Computed values

Compound, Space group, System, Method, Remark, Result
Y4ScSe4, I4/m, "(110) facet, 18.5 Å slab", vdW-DF-cx, -, vacuum work function 2.98 eV
InGaCrAlO6, R3, -, r2SCAN, -, mh* (harmonic average over directions) 3.857 m_0; Voigt–Reuss–Hill shear modulus 110.1 GPa; Young's modulus E in the Hill approximation 282.8 GPa; elastic stiffness c11 398.8 GPa; elastic stiffness c12 172.7 GPa; elastic stiffness c13 131.3 GPa
BaPb2F5I, P4/nmm, "(100) facet, 9.0 Å slab", r2SCAN, doubtful: it includes the strain energy of another functional's geometry, surface energy 0.54 J/m^2
Cr2Al, P-3m1, -, HISS, -, average DOS within approximately ±0.2 eV of the Fermi level 0.397 states/eV per atom; average Fermi velocity 6.323 10⁵ m/s
GeTiTe3, -, "neutral Ti monovacancy in a sheet, 30 atoms/cell", r2SCAN, -, average DOS within approximately ±0.4 eV of the Fermi level 0.415 states/eV per atom; near-EF spin polarization 43.01 %; total spin magnetic moment of the cell 2.001 μB; highest spin moment of any atom 0.655 μB
TmNiSb, F-43m, "(110) surface, 4.4 Å film", r2SCAN, doubtful: the cell isn't fully relaxed, net spin moment 0.62 μB per atom
RuCo2Al, Fm-3m, -, r2SCAN, -, elastic stiffness c12 167.8 GPa; elastic stiffness c44 148.2 GPa; highest spin moment of any atom 1.723 μB; Hill-averaged Poisson ratio 0.288; vL (polycrystal) 6.446 km/s; polycrystalline transverse sound velocity 3.518 km/s
TaPt2S2Se4, Cm, -, HISS, -, average DOS within approximately ±0.2 eV of the Fermi level 0.340 states/eV per atom
IrBiSe, P21/c, -, PET-MAD-S 1.6 (machine-learned potential), -, bulk modulus K 121 GPa
Cs3KLi2Sb2, Pm, -, PBEsol, -, excess enthalpy over a mechanical mixture of Cmcm K2LiSb and Cmcm Cs2LiSb 8.190 meV per atom
Y5PdAl4, P4/mmm, -, vdW-DF2, -, average DOS within approximately ±0.2 eV of the Fermi level 0.379 states/eV per atom
Cs2PdH4, I4/mmm, -, r2SCAN, -, Voigt–Reuss–Hill shear modulus 4.93 GPa; Young's modulus E in the Hill approximation 13.05 GPa; elastic stiffness c11 15.85 GPa; elastic stiffness c12 9.37 GPa; elastic stiffness c13 9.53 GPa; elastic stiffness c33 24.71 GPa